Computed values

IGZO (space group R3m), In-site Sn (Sn_In), ordered host, 1×10²⁰ defects per cm³ in charge state +1, at 300 K, within the RTA, excluding free-carrier scattering | r²SCAN + T-matrix and Boltzmann transport (remark: this method missed its lab check on dopants that give free carriers; the defect's scattering is probably a little low; the real, disordered material conducts heat much less well) | MFP below which phonons contribute 50% of the lattice thermal conductivity 160 nm